Calculated properties

Q: What does DFT-r2SCAN give for Ta3WB4 [Amm2]?
A: The modulus of rigidity (G) is 225 GPa, the E-modulus is 544 GPa, the negative ratio of transverse to axial strain is 0.21, the calculated density is 14.6 g/cm³, the bulk modulus is 315 GPa and the elastic anisotropy (universal index) is 0.12.

Q: What does DFT-r2SCAN give for SrMgPdCu [R3m]?
A: The modulus of rigidity (G) is 23.3 GPa, the E-modulus is 59.7 GPa, the negative ratio of transverse to axial strain is 0.28, the calculated density is 5.04 g/cm³, the bulk modulus is 44.3 GPa and the elastic anisotropy (universal index) is 0.40.

Q: What does DFT-r2SCAN give for Sr5Co2N4 [P4/ncc]?
A: The modulus of rigidity (G) is 28.4 GPa, the E-modulus is 73.2 GPa, the negative ratio of transverse to axial strain is 0.29, the calculated density is 4.39 g/cm³, the bulk modulus is 58.0 GPa and the elastic anisotropy (universal index) is 0.07.

Q: What does DFT-r2SCAN give for Sc2GaTe [Cmcm]?
A: The modulus of rigidity (G) is 43.2 GPa, the E-modulus is 107 GPa, the negative ratio of transverse to axial strain is 0.24, the calculated density is 5.28 g/cm³, the bulk modulus is 66.3 GPa and the elastic anisotropy (universal index) is 0.68.

Q: What does DFT-r2SCAN give for La2Sc2Si2O [I4/mmm]?
A: The modulus of rigidity (G) is 56.1 GPa, the E-modulus is 137 GPa, the negative ratio of transverse to axial strain is 0.22, the calculated density is 4.82 g/cm³, the bulk modulus is 80.8 GPa and the elastic anisotropy (universal index) is 0.36.

Measurements on U2Co3Al (P63/mmc) find a density of 12.97 g/cm³ (MgZn2 type, X-ray density).
Q: What does DFT-r2SCAN give for U2Co3Al [P63/mmc]?
A: The modulus of rigidity (G) is 58.0 GPa, the E-modulus is 154 GPa, the negative ratio of transverse to axial strain is 0.33, the calculated density is 12.9 g/cm³, the bulk modulus is 143 GPa and the elastic anisotropy (universal index) is 1.2.

Task: estimate the r2SCAN+rVV10 result for Pd3InSb8 [R-3].
Answer: modulus of rigidity (G) 31.4 GPa, E-modulus 83.8 GPa, negative ratio of transverse to axial strain 0.34, calculated density 8.00 g/cm³, bulk modulus 85.0 GPa and elastic anisotropy (universal index) 0.74

Q: What does r2SCAN+rVV10 give for Sr3PdAs4 [Immm]?
A: The modulus of rigidity (G) is 27.0 GPa, the E-modulus is 69.7 GPa, the negative ratio of transverse to axial strain is 0.29, the calculated density is 5.17 g/cm³, the bulk modulus is 54.5 GPa and the elastic anisotropy (universal index) is 0.49.

Task: estimate the DFT-r2SCAN result for Sr2Ru2Ge2C [C2/m].
Answer: modulus of rigidity (G) 40.3 GPa, E-modulus 100 GPa, negative ratio of transverse to axial strain 0.24, calculated density 6.21 g/cm³, bulk modulus 60.1 GPa and elastic anisotropy (universal index) 1.6

When Li2In2SiS6 (Cc) is measured, the density is 3.203 g/cm³ (monoclinic, from X-ray cell).
Q: What does DFT-r2SCAN give for Li2In2SiS6 [Cc]?
A: The modulus of rigidity (G) is 18.8 GPa, the E-modulus is 46.7 GPa, the negative ratio of transverse to axial strain is 0.24, the calculated density is 3.13 g/cm³, the bulk modulus is 29.6 GPa and the elastic anisotropy (universal index) is 0.27.

Q: What does DFT-r2SCAN give for ScTa5C5 [C2/m]?
A: The modulus of rigidity (G) is 178 GPa, the E-modulus is 440 GPa, the negative ratio of transverse to axial strain is 0.24, the calculated density is 12.6 g/cm³, the bulk modulus is 278 GPa and the elastic anisotropy (universal index) is 0.14.

Q: What does DFT-r2SCAN give for Fe3Ni5 [Cmmm]?
A: The modulus of rigidity (G) is 92.8 GPa, the E-modulus is 241 GPa, the negative ratio of transverse to axial strain is 0.30, the calculated density is 8.68 g/cm³, the bulk modulus is 202 GPa and the elastic anisotropy (universal index) is 1.1.